Calculations on TlSrGeCl5 [C2/c] with r2SCAN+rVV10 yield a field gradient Vzz (Ge) of -7.83 ×10²¹ V/m², a field gradient's asymmetry (Ge) of 0.45, a quadrupole coupling size (Ge) of 37.1 MHz and a highest NQR line (Ge) of 6.08 MHz.